Computed values

DD-PBE0 on HSE06 geometries predicts that hydrogen at an interstitial site paired with hydrogen at an interstitial site in rutile TiO2 (space group P42/mnm, No. 136) (charge 0, spin 1, about C1 symmetry, nucleus: Ti with 6 O at 1.99 to 2.04 Å, 7.49 Å from the atom with the most spin) (remark: hardly checked against measurements for such a metal; much of the isotropic part may be the PAW potential's error; the orbital term is left out, and may be large) has an isotropic ⁴⁷Ti hyperfine coupling a of 10.8 MHz.